Computed values

tetragonal MgSe (space group P42/mnm) ((100) in-plane biaxial strain of -0.8%) was studied in HSE06, where its computed energy band gap equals 3.66 eV. When unstrained MgSe (zincblende, F-43m) is measured, the band gap is 4.0 eV.
rhombohedral AuAgCl6 (space group R-3) ((0001)-plane biaxial strain: -1.5%, cell clamped out of plane) was studied in r2SCAN+D3(BJ)-ATM, where its computed energy band gap equals 0.43 eV.
tetragonal CaLaRh2 (space group P4/mmm) was studied in r2SCAN+SOC, where its computed energy band gap equals 0.00 eV.
hexagonal KLuO2 (space group P63/mmc) was studied in TASK, where its computed energy band gap equals 5.74 eV.
tetragonal FrCs2ScF6 (space group I4/m) was studied in EV93, where its computed energy band gap equals 6.78 eV.
Within r²SCAN, BaSrS2O8 (space group R-3) is found to have a computed energy band gap of 6.72 eV.
Ti3Sb (space group Pm-3n) was studied in HSE06, where its computed energy band gap equals 0.00 eV. In the lab, Ti3Sb (Pm-3n) shows a band gap of 0 eV (A15, a metal, no gap).
Within rSCAN, cubic ordered Hf0.5Ti0.5Ru (space group Fm-3m) is found to have a computed energy band gap of 0.00 eV.
monoclinic Al6SbAsTe4 (space group C2/m) was studied in HSE06, where its computed energy band gap equals 0.00 eV.
Be2CdHgSe4 (space group I-4) was studied in PBEsol, where its computed energy band gap equals 1.30 eV.
rhombohedral Ga7P2As3Sb2 (space group R3m) was studied in HSE06, where its computed energy band gap equals 0.32 eV.
Within HSE06, MgCd2STe2 (space group P3m1) is found to have a computed energy band gap of 1.58 eV.
cubic LiCaCoH6 (space group F-43m) was studied in M11-L, where its computed energy band gap equals 3.96 eV.
tetragonal Ba2SrCaCu (space group P4/mmm) was studied in HSE06, where its computed energy band gap equals 0.00 eV.
rhombohedral In4BAs4Sb (space group R3m) (at a pressure of 3 GPa) was studied in r²SCAN, where its computed energy band gap equals 0.00 eV.
rhombohedral Zr3Ge3N8 (space group R-3m) was studied in HSE06, where its computed energy band gap equals 2.29 eV.
Zn4S2SeTe (space group I-42m) was studied in M06-SX, where its computed energy band gap equals 2.43 eV.
Within HISS+SOC, LuScSe2 (space group P4/mmm) is found to have a computed energy band gap of 0.00 eV.
orthorhombic Hf3Ti2In (space group Cmmm) was studied in BLYP, where its computed energy band gap equals 0.00 eV.
trigonal In2Ga6Se7S (space group P3m1) ((0001) in-plane biaxial strain of +0.5%) was studied in CAM-B3LYP, where its computed energy band gap equals 3.84 eV.
BaZnSn (space group C2/m) was studied in r2SCAN+SOC, where its computed energy band gap equals 0.00 eV.
Within LDA, triclinic CsTlCu2Br3Cl (space group P1) ((001) in-plane biaxial strain of +1.2%) is found to have a computed energy band gap of 2.42 eV.
Within HSE12s, tetragonal BaPtSn2Si (space group I4mm) is found to have a computed energy band gap of 0.00 eV.
Within r2SCAN0, rhombohedral KAg2AsCl6 (space group R-3) is found to have a computed energy band gap of 5.21 eV.